- α-germanium selenide, point defect Zr_Ge: DD-RSH-CAM (remark: a less sure level) zero phonon line (electron capture at charge +2) 0.71 eV, relaxation energy (electron capture at charge +2) 0.43 eV, mean phonon energy (electron capture at charge +2) 8 meV, lower bound on the Huang Rhys factor (electron capture at charge +2) 52.6, classical barrier to nonradiative capture (electron capture at charge +2) 0.05 eV
- zinc-blende GeSi (F-43m), interstitial Fe: r2SCAN with HSE06 band edges (remark: a lower state may be missing) zero phonon line (electron capture at charge +1) 0.76 eV, relaxation energy (electron capture at charge +1) 0.10 eV, mean phonon energy (electron capture at charge +1) 32 meV, lower bound on the Huang Rhys factor (electron capture at charge +1) 3.1, classical barrier to nonradiative capture (electron capture at charge +1) 1.14 eV, emission width at 300 K (electron capture at charge +1) 0.18 eV
- C (Fd-3m), interstitial B: HSE06 (remark: a lower state may be missing; the guest may have taken a host atom's site; this method missed its lab check on levels) zero phonon line (electron capture at charge 0) 2.74 eV, relaxation energy (electron capture at charge 0) 0.28 eV, mean phonon energy (electron capture at charge 0) 116 meV, lower bound on the Huang Rhys factor (electron capture at charge 0) 2.4, classical barrier to nonradiative capture (electron capture at charge 0) 5.30 eV, emission peak if radiative (electron capture at charge 0) 2.46 eV
- cubic aluminium arsenide, Al-site Bi: DD-RSH-CAM zero phonon line (hole capture at charge 0) 1.19 eV, relaxation energy (hole capture at charge 0) 0.20 eV, mean phonon energy (hole capture at charge 0) 37 meV, classical barrier to nonradiative capture (hole capture at charge 0) 1.24 eV, emission peak if radiative (hole capture at charge 0) 0.99 eV, emission width at 300 K (hole capture at charge 0) 0.26 eV
- 2H-molybdenum diselenide, point defect Cᵢ: DD-RSH-CAM (remark: a lower state may be missing; a charge may not be stable; this method missed its lab check on levels) zero phonon line (hole capture at charge -1) 0.82 eV, relaxation energy (hole capture at charge -1) 0.50 eV, mean phonon energy (hole capture at charge -1) 21 meV, lower bound on the Huang Rhys factor (hole capture at charge -1) 24.3, classical barrier to nonradiative capture (hole capture at charge -1) 0.05 eV
- Al₇InN₈ (#8), point defect Pᵢ, alloy with ordered site occupancies: HSE06 (remark: a lower state may be missing; this method missed its lab check on levels) zero phonon line (electron capture at charge +1) 2.46 eV, relaxation energy (electron capture at charge +1) 0.73 eV, mean phonon energy (electron capture at charge +1) 85 meV, lower bound on the Huang Rhys factor (electron capture at charge +1) 8.6, classical barrier to nonradiative capture (electron capture at charge +1) 1.03 eV, emission peak if radiative (electron capture at charge +1) 1.73 eV
- zinc selenide, point defect Siᵢ: r2SCAN with HSE06 band edges (remark: a lower state may be missing; a charge may not be stable) zero phonon line (hole capture at charge +1) 1.39 eV, relaxation energy (hole capture at charge +1) 0.74 eV, mean phonon energy (hole capture at charge +1) 19 meV, lower bound on the Huang Rhys factor (hole capture at charge +1) 38.1, classical barrier to nonradiative capture (hole capture at charge +1) 0.15 eV, emission width at 300 K (hole capture at charge +1) 0.47 eV
- β-silicon nitride, vanadium replacing Si: r2SCAN with HSE06 band edges (remark: this method missed its lab check on levels) zero phonon line (hole capture at charge -1) 3.04 eV, relaxation energy (hole capture at charge -1) 0.75 eV, mean phonon energy (hole capture at charge -1) 102 meV, lower bound on the Huang Rhys factor (hole capture at charge -1) 7.3, classical barrier to nonradiative capture (hole capture at charge -1) 1.77 eV, emission width at 300 K (hole capture at charge -1) 0.66 eV